rev-vdW-DF2//r2SCAN+rVV10 gives the reaction S(g) → S(surface) on S/Ru(10-10) with 6.5 S atoms nm⁻² adsorbed on the originally clean surface (0.92 nm² cell) (remark: r2SCAN+rVV10 missed its lab check; r2SCAN+rVV10's magnetism here may be an artefact) an average reaction energy from zero to this coverage of -5.85 eV.